| Formula | Case | Functional | Remark | Result |
|---|---|---|---|---|
| amorphous In-Zn oxide (In:Zn = 2:1) | O atom (bonded to 2 In and 2 Zn; 3.01 Å from the defect) at an O vacancy holding one H (charge -1; as H on metal; the missing O was bonded to 2 In and 2 Zn; nearest metals Zn at 1.8 Å, In at 1.8 Å, Zn at 2.3 Å, In at 2.3 Å and Zn at 3.3 Å) | r²SCAN | such values missed their lab check; a learned potential made the glass; the structure isn't a minimum in HSE06; it may ionize in a larger cell; metals trap two of the electrons, and in HSE06 such forms are almost never as stable as charge +1 | ¹⁷O quadrupole coupling constant (C_Q) 2.67 MHz; quadrupole asymmetry parameter η 0.12 |
| uncovered (110) face of tungsten | N atom (bonded to 2 C and Zr, and to W of the surface; one of 2 alike) of intact adsorbed ZrCp(NMe2)3, adsorbate coverage of 0.88 per nm² | RPBE ΔSCF on r2SCAN+rVV10 geometries | not checked against measurements; partly dissociated, with a bond stretched by over 18% | core-level N 1s binding-energy shift (relative to N bonded to 2 C and Zr in gaseous ZrCp(NMe2)3, a mean over 3 such atoms, after adding the adsorbate-free surface's work function) 0.65 eV |
| product complex of the gas-phase protolysis Ni(acac)2 + HI → Ni(acac)I + Hacac | triplet; Hacac: acetylacetone (enol), acac: acetylacetonate | r2SCAN-D4//ωB97X-D3(BJ) | not checked against measurements; a ground state's spin is unsure | relative enthalpy at 298 K (vs. separated reactants) -81.5 kJ mol⁻¹ |
| amorphous In-Ga oxide (In:Ga = 2:1) | O atom (bonded to 3 In; 2.78 Å from the defect) at an O vacancy (charge 0; the missing O was bonded to 3 In; nearest metals In at 1.6 Å, In at 1.9 Å, In at 2.3 Å, In at 3.3 Å and In at 3.5 Å) | r²SCAN | such values missed their lab check; a learned potential made the glass | ¹⁷O quadrupole coupling constant (C_Q) 5.94 MHz; quadrupole asymmetry parameter η 0.37 |
| breakdown of surface-bound SiCl<sub>2</sub>CH<sub>3</sub> to adsorbed CH<sub>3</sub> and SiCl<sub>2</sub> fragments on (010)-oriented ScSi (Sc/Si surface termination, unit cell edges c < a < b) | - | rev-vdW-DF2 | this method missed its lab check; only an estimate, as no saddle converged | activation barrier relative to the adsorbed reactant 0.62 eV |
| 4H-silicon carbide | P<sub>C</sub>–Si<sub>C</sub>, 4H, +1 charge state, two C sites coordinated by 4 Si (1.88–1.90 Å) and by 4 Si (1.89 Å) respectively | r²SCAN | such values missed their lab check | C 1s binding-energy shift from the defect-free crystal in the initial-state approximation (average of 2 atoms 3.5 Å from the defect center) 0.51 eV; initial-state ΔBE(C 1s) vs. defect-free crystal (single atom at r = 3.9 Å from defect center) 0.52 eV; C 1s binding-energy shift from the defect-free crystal in the initial-state approximation (average of 2 atoms 4.1 Å from the defect center) 0.46 eV; C 1s binding-energy shift from the defect-free crystal in the initial-state approximation (average of 2 atoms 4.5 Å from the defect center) 0.41 eV |
| ZnO (zinc oxide) | point defect C<sub>O</sub>, spin-polarized, total moment 0 μB at charge state +4 and 1 μB at charge state +3 | HISS | the same atoms are lower as another defect; one charge is never the lowest (negative U); an unsure charge correction; such barriers missed their lab check, and real ones can be far lower | classical barrier to hole trapping by the defect in charge state +3, from configuration-coordinate curves 0.08 eV |
| the reaction H2O* → OH* + H* on Mo(110) precovered with 4.5 N(CH3)2 per nm² | 1.12 nm² cell | harmonic transition-state theory on optB88-vdW//rev-vdW-DF2 | the same calculation in rev-vdW-DF2 missed its lab check on clean surfaces' barriers; the layer rearranges into a higher form than its reference, and a lower one may exist | log10(k<sub>f</sub>/s⁻¹) at 200 °C 9.8; log10(k<sub>f</sub>/s⁻¹) at 300 °C 10.2; log10(k<sub>f</sub>/s⁻¹) at 400 °C 10.5; log10(k<sub>rev</sub>/s⁻¹) at 300 °C, per site at unit coverages -1.5 |